Simulation summary

formula & system & method & remark & bond-averaged ICOHP before surface treatment for the retained back bonds to oxygen of a raised surface strontium atom binding 5 added Br [eV] & average ICOHP(Sr–O) after modification over the back bonds that remain intact for a lifted surface Sr bound to 5 added Br [eV] \\
\hline
TiO2-terminated tetragonal SrTiO3 (001), bare before modification, with 5.0 O/nm² substituted by 2 Br each & 1.21 nm^2 surface supercell & r2SCAN+rVV10 & a rebuilt layer, which a real surface needn't reach; from a provisional projection & -0.65 & -0.66 \\